{"formula": "β-strontium carbodiimide", "case": "r2SCAN-optimized structure", "xc": "evGW0", "theoretical least direct gap [eV]": 6.74}
{"formula": "Mg7Si4O16H2", "sg": "C2", "xc": "r2SCAN0", "theoretical least direct gap [eV]": 7.87}
{"formula": "orthorhombic elemental iodine", "xc": "HSE06+D3", "Debye temperature [K]": 132, "lab value": "Debye temperature = 106 K (calorimetric, heat capacity Debye fit)"}
{"formula": "pyrochlore neodymium zirconium oxide", "xc": "B3LYP", "remark": "4f levels left out", "theoretical least direct gap [eV]": 5.60}